GaAlPAs (space group Pmm2), -3% biaxial strain parallel to (001) | GW (G₀W₀@r2SCAN) | theoretical minimum vertical band gap: 2.303 eV
Cd5S3Se2 (space group Immm), +1.5% shear strain between [001] and [100] | HSE06 hybrid DFT | theoretical minimum vertical band gap: 0.903 eV | E$_{strain}$: 0.581 meV/atom | shear stress τ: 0.571 GPa
H4PbAsCl3 (space group R3) | DFT (PBEsol) | theoretical minimum vertical band gap: 1.912 eV
Rb$_{4}$HfSe$_{4}$ (space group I$\bar{4}$2m), +2.25% biaxial strain parallel to (001) | HSE06 hybrid DFT | theoretical minimum vertical band gap: 3.010 eV | E$_{strain}$: 3.533 meV/atom | mean biaxial stress (tension positive): 0.492 GPa
HgZnO$_{2}$ (space group R$\bar{3}$m) | DD-r2SCANH | theoretical minimum vertical band gap: 2.801 eV
C$_{13}$H$_{11}$Br$_{2}$N$_{2}$Sb (space group Cm), +1.6% biaxial strain parallel to (001) | GW (G₀W₀@r2SCAN) | theoretical minimum vertical band gap: 4.324 eV
Ba$_{2}$ZnBi$_{2}$ (space group Ibam) | HSE06 hybrid DFT | theoretical minimum vertical band gap: 0.855 eV
MgYNO (space group Pca21) | r2SCAN meta-GGA | theoretical minimum vertical band gap: 1.249 eV
tetragonal CaTiO$_{3}$ perovskite | r2SCAN0 | theoretical minimum vertical band gap: 4.923 eV; vs observed: CaTiO3 (orthorhombic perovskite, Pnma): smallest direct gap 3.5 eV (Gamma-Gamma, approximate)
Ca$_{2}$CdPBi (space group Cmc2$_{1}$) | r2SCANh | theoretical minimum vertical band gap: 1.044 eV
CO2 (space group Pnma), at 3 GPa | TPSSh | theoretical minimum vertical band gap: 8.258 eV
Li$_{3}$LaAs$_{2}$ (space group P$\bar{3}$m1) | GW (G₀W₀@HSE06) | theoretical minimum vertical band gap: 1.542 eV
ScGaAl$_{2}$O$_{6}$ (space group P$\bar{3}$m1), using the ScInAl$_{2}$O$_{6}$ cell parameters | GW (G₀W₀@PBE) | theoretical minimum vertical band gap: 4.658 eV
C$_{6}$H$_{8}$N$_{8}$O$_{8}$ (space group C2/m), under an applied pressure of 1.5 GPa | vdW-DF3-opt2 | theoretical minimum vertical band gap: 1.330 eV
TaNbPdS$_{6}$ (space group Cm) | HSE06 hybrid DFT (remark: doubtful) | theoretical minimum vertical band gap: 0.549 eV
H-type La$_{2}$Si$_{2}$O$_{7}$, -1.5% uniaxial deformation along [010] | HSE06 hybrid DFT | theoretical minimum vertical band gap: 6.909 eV